Within PBEsol, MgNi3 [P63/mmc] is found to have a net spin moment of 0.28 Bohr magnetons per atom.

CaZnGe (calcium zinc germanide) [P-62m] was studied in PBEsol, where its volume equals 19.8 A^3/atom.

Within r²SCAN, Cu on the Si site (Cu_Si) in epsilon-FeSi-type nickel monosilicide (1 in 16) is found to have a DOS within ~0.4 eV of E_F of 0.285 states/eV per atom.

Within PBEsol, F on the O site (F_O) (site 5 of 5) in U3H2O10 [P-1] (1 in 20) is found to have a total spin magnetic moment of the cell of 1 μB and a maximum local spin moment of 0.504 μB.

As measured, undoped TeO2 (α, P41212) has an optical gap of 3.75 eV. Within HSE06, Y on the Te site (Y_Te) in α-tellurium(IV) oxide (1 in 8) is found to have a computed maximum bandgap in the neighbourhood of the Fermi energy of 3.899 eV and a computed electronic gap between occupied and empty levels of 0.000 eV.

A (001) slab of TaW2Mo8 intermetallic [C2/m] (5.9 Å film) was studied in r²SCAN, where its mean NN distance equals 2.580 Å, its slab thickness between the outermost nuclei equals 5.069 Å and its smallest interatomic separation equals 2.533 Å.

The (110) surface of MgSc2Ir [Fm-3m] (7.0 Å film) was studied in HSE06, where its electron work function equals 4.01 eV.

Within HSE06, a neutral Mg vacancy (V_Mg) in Mg2STe [I-42d] (32-atom cell) is found to have a computed maximum bandgap in the neighbourhood of the Fermi energy of 2.087 eV and a computed electronic gap between occupied and empty levels of 2.087 eV.